Computed values

According to WC, the (11-20) surface of TaNbC2 [R-3m] (6.3 Å film) has a density of states N(E) averaged over approximately EF ± 0.2 eV of 0.416 states/eV per atom.
At the PW91 level, a (110) film of In (about 13 Å thick, with Ag for the outermost In) shows a density of states N(E) averaged over approximately EF ± 0.2 eV of 0.366 states/eV per atom.
At the DFT-r2SCAN level, the (111) surface plane of Rh (t_film = 8.7 Å) shows a density of states N(E) averaged over approximately EF ± 0.2 eV of 1.505 states/eV per atom.
According to rSCAN, the (0001) surface plane of D019 Co3Nb (t_film = 4.1 Å) has a density of states N(E) averaged over approximately EF ± 0.2 eV of 1.765 states/eV per atom.
At the DFT (LDA) level, the (100) surface plane of tetragonal Cu2BaPAs [I4mm] (t_film = 4.1 Å) (remark: doubtful) shows a density of states N(E) averaged over approximately EF ± 0.2 eV of 0.347 states/eV per atom.
According to DFT-PBE, hexagonal GaRhHf [P-62m] has a density of states N(E) averaged over approximately EF ± 0.2 eV of 0.611 states/eV per atom.
According to DFT-PBE, the (0001) surface of MoRu3 [P63/mmc] (12.9 Å film) has a density of states N(E) averaged over approximately EF ± 0.2 eV of 0.986 states/eV per atom.
According to DFT (LDA), PtPdS4 [P2/m] has a density of states N(E) averaged over approximately EF ± 0.2 eV of 0.241 states/eV per atom.